- In4Ga4Se7Te (space group P1), neutral Se vacancy (site 7 of 7), 32-atom cell, from the pure elements: r2SCAN+D3(BJ) formation energy 2.79 eV
- In6P2As3Sb (space group P-4m2), neutral In vacancy (site 2 of 3), 24-atom cell, from the pure elements: DFT (PBEsol) formation energy 2.07 eV
- ordered NbWS₃.₅Te₀.₅ (space group P1), neutral vacant S site (Va_{S}) (site 1 of 7), 24-atom host supercell, chemical potentials taken from the elemental phases: PET-OMat-S (machine-learned potential) (remark: doubtful: it includes the strain energy of another functional's geometry) formation energy 3.03 eV
- BaGaZn (space group P-6m2), neutral vacant Ga site (Va_{Ga}), 24-atom host supercell, chemical potentials taken from the elemental phases: r2SCAN meta-GGA formation energy 1.12 eV
- Al₆As₆GaSb (space group Cm), neutral vacant As site (Va_{As}) (site 4 of 6), 42-atom host supercell, chemical potentials taken from the elemental phases: DFT (PBEsol) (remark: doubtful) formation energy 3.19 eV
- AgScZn₂ (space group F-43m), neutral vacant Zn site (Va_{Zn}) (next to 4 Sc and 4 Zn), 32-atom host supercell, chemical potentials taken from the elemental phases: vdW-DF3-opt1 (remark: doubtful: it includes the strain energy of another functional's geometry) formation energy 1.00 eV
- CuF₁₁NaZr₂ (space group P-1), neutral Zr interstitial (Zrᵢ), 30-atom host supercell, chemical potentials taken from the elemental phases: HSE06 hybrid DFT (remark: doubtful: it includes the strain energy of another functional's geometry) formation energy -2.09 eV
- Al₅NbNi₄ (space group P4/mmm), neutral vacant Ni site (Va_{Ni}) (site 1 of 2), 40-atom host supercell, chemical potentials taken from the elemental phases: MACE-MPA-0 (machine-learned potential) formation energy 1.18 eV
- Al₅Co₆Nb (space group Cmmm), neutral Nb-on-Al antisite defect (Nb_{Al}) (site 3 of 3), 36-atom host supercell, chemical potentials taken from the elemental phases: MACE-MPA-0 (machine-learned potential) formation energy 1.03 eV
- Co4B3 (space group C2/c), neutral B vacancy (10-fold site), 42-atom cell, B-rich: r2SCAN meta-GGA formation energy 1.01 eV
- Cd₃Hg₂S₆Zn (space group P3m1), neutral vacant Cd site (Va_{Cd}) (site 2 of 3), 48-atom host supercell, chemical potentials taken from the elemental phases: AM05 (remark: doubtful: it includes the strain energy of another functional's geometry) formation energy 3.59 eV
- As₅B₂Ga₂In (space group Cm), neutral In interstitial (Inᵢ), 30-atom host supercell, chemical potentials taken from the elemental phases: r2SCAN meta-GGA formation energy 1.88 eV